We ran r²SCAN+SOC on a neutral Mg vacancy in MgLa2YO (P4/mmm) (40-atom cell) and found that its density of states within about 0.4 eV of the Fermi level is 0.843 states/eV per atom.
When a (010)-oriented surface of CuHgInTe3 (Cm) (4.4 Å slab) is calculated with DFT (PBEsol), the surface energy is 0.25 J/m².
When Ta substituting for Ge in GeBi2Te4 (R-3m) (1 in 4) is calculated with r²SCAN+rVV10, the lattice constant a is 4.332 Å, the lattice constant c is 41.81 Å, the mean distance from the doped site to its 6 nearest neighbours is 2.872 Å and the change in volume per atom is -0.532 %.
We ran DFT (PBEsol) on Ni4S (P-42_1c) and found that its bulk modulus is 205 GPa.
We ran HSE06 hybrid DFT on Tl substituting for Ga (next to 2 Ga, 6 Zn and 4 Zr) in Zr2Zn3Ga3 (Pmmm) (1 in 12) and found that its substitution energy is 1.19 eV.
When a Cu substitutional on Au (Cu_Au) (next to 7 Au and 3 In) in Au7In3 (P-3c1) (site fraction 1/42) is calculated with vdW-DF3-opt2 (remark: doubtful: it includes the strain energy of another functional's geometry), the substitution energy is 0.14 eV.
When a neutral interstitial O atom (O_i) in Ag2CuSnS4 (I-4) (32 atoms per supercell) is calculated with DFT (PBEsol), the density of states within about 0.4 eV of the Fermi level is 0.500 states/eV per atom.
We ran HSE06 hybrid DFT on a vanadium substitutional on Mo in rocksaline MgMoN2 (site fraction 1/8) (remark: doubtful) and found that its theoretical widest gap near the Fermi level is 0.805 eV.
When a (110)-oriented surface of Sr2IrGe (Amm2) (9.5 Å slab) is calculated with DFT (PBEsol), the work function is 3.06 eV.
When Hf substituting for Zr in ZrTi2N3 (P-3m1) (1 in 8) is calculated with r²SCAN+rVV10, the density of states within about 0.4 eV of the Fermi level is 0.378 states/eV per atom.
Measurements on AgGaTe2 (I-42d) find a = 6.29 Å (chalcopyrite, X-ray diffraction) and a density of 6.05 g/cm³ (chalcopyrite, X-ray). We ran DFT (PBEsol) on AgGaTe2 (I-42d) and found that its lattice constant a is 6.262 Å, its lattice constant c is 12.14 Å, its density is 6.038 g/cm³, its mean distance to the nearest neighbour is 2.662 Å and its mean distance from Ag to its 4 nearest neighbours is 2.731 Å.
When the (101) surface of CaHf4Zn5 (P4/mmm) (13.0 Å film) is calculated with HSE06 hybrid DFT (remark: doubtful: it includes the strain energy of another functional's geometry), the surface energy is 1.72 J/m².
When a neutral W vacancy (site 2 of 2) in TiNbW2N4 (Pmm2) (32-atom cell, from the pure elements) is calculated with DFT (PBEsol), the defect formation energy is -0.87 eV.
We ran optB88-vdW on WFeCo2 (P4/mmm) and found that its density of states within about 0.4 eV of the Fermi level is 0.967 states/eV per atom.
We ran HSE06 hybrid DFT on MgCd2ZnSe4 (Pm) and found that its theoretical widest gap near the Fermi level is 2.060 eV and its theoretical gap between filled and empty levels is 2.060 eV.
When a (11-20)-oriented surface of RbCrSe2 (R3m) (7.6 Å slab) is calculated with DFT (PBEsol), the surface energy is 0.47 J/m².